{"compound": "AgIn2AsS2", "space_group": "I-4m2", "system": "at 4 GPa", "method": "SevenNet-0 (machine-learned potential)", "softest optical mode frequency at q = 0 (negative if unstable) [cm-1]": 31.39}